DFT results

## [As(C2H3O2)(OH)2] dissolved in water, trigonal pyramidal, singlet, ligand bound by 1 carboxyl O; ligand, in any protonation state: acetate
B3LYP-D4/C-PCM with no outer waters results
As–O(carboxyl) bond length: 1.919 Å
shortest arsenic–hydroxide bond length: 1.784 Å
longest As–O(hydroxo) distance: 1.805 Å